At the RPBE level, Cd4SnSiO8 (F-43m) shows a theoretical band gap of 0.52 eV.

Experimentally, In2Ge2O7 (C2/m) at ambient pressure has a band gap of 4.43 eV. At the HSE06@PBE level, pyrochlore indium germanate (at p = 2 GPa) shows a theoretical band gap of 3.10 eV.

According to r2SCAN, Hf1 Mo2 N6 W3 (P-3m1) (at p = 16 GPa) has a theoretical band gap of 0.00 eV.

In experiments on unstrained Ti3Ir (A15, Pm-3n), the band gap is 0 eV (a metal, no gap). According to PBE, A15 Ti3Ir (Pm-3n) (-3% biaxial strain parallel to (111), zero out-of-plane strain) has a theoretical band gap of 0.00 eV.

At the LDA level, Ca1 S2 Se2 Sn3 (P4/mmm) (ε_biax = +2% in the (001) plane) shows a theoretical band gap of 0.00 eV.

According to GW (G0W0 from PBEsol), Mg1 S1 Se1 Zn1 (P3m1) has a theoretical band gap of 3.23 eV.

At the r2SCAN level, ordered WSe0.5Te1.5 (P3m1) shows a theoretical band gap of 0.87 eV.

According to SCAN, Al1 Ba1 H1 Si1 (P3m1) has a theoretical band gap of 0.97 eV.

At the GLLB-SC level, ordered AlP0.75As0.25 (Amm2) (+2% biaxial strain parallel to (001), zero out-of-plane strain) shows a theoretical band gap of 2.59 eV.

At the PBE level, Fe1 Ni2 (Cmmm) shows a theoretical band gap of 0.00 eV.

At the GW (G0W0 from PBE) level, Al3 As3 In1 P1 (Cm) shows a theoretical band gap of 1.87 eV.

At the optB88-vdW level, InGa2AlO6 (Cm) (-0.75% biaxial strain in the (010) plane) shows a theoretical band gap of 2.04 eV.